DFT results

* perovskite CuSeO₃ [Pnma], (1 1 0) face, top layer O, then Se, O, O and 2 Cu: r2SCAN meta-GGA calculated gap at face 0.95 eV
* La₃NiAlS₇ [P6₃], (101̄0) face, top layer a half-occupied layer of Ni, then S: r2SCAN meta-GGA calculated gap at face 0.97 eV
* paramelaconite (Cu₄O₃), (1 0 0) face, top layer a half-occupied layer of Cu, then Cu₂O₃: r2SCAN meta-GGA calculated gap at face 0.18 eV
* Ba3Al10GeO20 [C2/m], (100) surface, ending in 2 O over Ba: r2SCAN meta-GGA calculated gap at face 3.50 eV
* KBiP₂S₇ [P2₁/c], (1 1 0) face, top layer S, then S: r2SCAN+rVV10 calculated gap at face 2.66 eV
* stannite-type Ag₂FeSnS₄, (0 0 1) face, top layer a half-occupied layer of Ag, then 2 S, pattern: 2 of 2 that end so: r2SCAN meta-GGA calculated gap at face 0.68 eV
* AgCu₃O₂ [R3̄m], (0001) face, top layer O, then AgCu₃: r2SCAN meta-GGA calculated gap at face 0.92 eV
* BaGa₄O₇ [P6₃/m], (101̄1) face, top layer O, then O and Ga: r2SCAN meta-GGA calculated gap at face 2.89 eV
* Y₂Mo₃O₁₂ [Pba2], (1 0 0) face, top layer O (out of 4 O), then O, a half-occupied layer of Y₂Mo₂O₂, 3 O (out of 4 O) and O: r2SCAN meta-GGA calculated gap at face 3.45 eV
* HfGeO₄ [I4₁/a], (1 1 0) face, top layer O, then O and HfGe: r2SCAN meta-GGA calculated gap at face 3.85 eV
* K2PdSe2 [Immm], (011) surface, ending in K over Se: r2SCAN+rVV10 calculated gap at face 1.03 eV
* chalcopyrite In₀.₅Ga₀.₅Sb, (0 0 1) face, top layer a half-occupied layer of Sb, then InGa: r2SCAN+rVV10 calculated gap at face 0.28 eV
* BaLaBi₂S₆ [P2₁/c], (0 1 1) face, top layer S, then S and Bi: r2SCAN+rVV10 calculated gap at face 0.19 eV
* La₂SiO₅ [C2/c], (1 0 1̄) face, top layer a half-occupied layer of O, then O: r2SCAN meta-GGA calculated gap at face 4.24 eV
* Sm(SeO₃)Cl [Pnma], (0 1 0) face, top layer O, then SmSeOCl: r2SCAN meta-GGA (remark: 4f levels left out) calculated gap at face 4.79 eV
* delafossite AgInO2 [R-3m], (11-20) surface, ending in AgInO2 over AgInO2: r2SCAN meta-GGA calculated gap at face 0.73 eV
* BaMg₂Sb₂ [P3̄m1], (0001) face, top layer Mg, then Sb: r2SCAN+rVV10 calculated gap at face 1.16 eV
* alpha-FeP₄, (0 0 1) face, top layer a half-occupied layer of P, then P, 2 P and Fe: r2SCAN meta-GGA calculated gap at face 0.22 eV
* Bi₂TiO₅ [Cmc2₁], (1 0 0) face, top layer O, then Bi, O and TiO: r2SCAN meta-GGA calculated gap at face 2.91 eV
* Sr5Si2N6 [C2/c], (11-1) surface, ending in Sr over N: r2SCAN meta-GGA calculated gap at face 0.91 eV
* GdMoO₄Cl [C2/m], (1 0 0) face, top layer O, then Cl and Mo: r2SCAN meta-GGA calculated gap at face 2.43 eV
* InAsS₃ [Pnma], (1 0 1) face, top layer As, then S and S: r2SCAN+rVV10 calculated gap at face 0.53 eV
* Pb₂Ti₄O₉F₂ [C2/m], (1 0 1̄) face, top layer Pb, then O: r2SCAN meta-GGA calculated gap at face 2.73 eV
* RuSbS [P21/c], (100) surface, ending in Sb over Ru: r2SCAN meta-GGA calculated gap at face 0.13 eV